Crystal; System; Functional; Remark; Isotropic hyperfine coupling constant A_iso of the 69Ga nucleus with the most spin density, charge state 0 [MHz]
Si₃N₄/GaN(11̄00) interface with a nearby nitrogen vacancy; GaN side of interface 2, depth 6.3 Å, 4 Ga first neighbours; HSE06; "one site in one model; this method missed its lab check"; 859.3